Computed values

Task: estimate the MACE-MPA-0 (machine-learned potential) result for Rh7Sn3 in C2/m.
Answer: V/N 15.8 A^3/atom

Task: estimate the PET-OMAD-S+D3(BJ) (machine-learned potential) result for TiZr2S5Se in Cm (-1.5% biaxial strain in the (001) plane).
Answer: V/N 19.3 A^3/atom